Calculated properties

crystal, case, theory, remark, "formation plus migration energy for long-range diffusion, from the lowest-energy site, charge state +1 [eV]"
"hydrogen interstitial (H_i) in low-density amorphous InGaZnO₄, density 5.53 g/cc", "Δμ = 0 relative to ½H₂, E_F = CBM, sample 6 with 168 atoms", r²SCAN, "a learned potential made the glass; the activation energy is too high, to judge by measurements", 0.33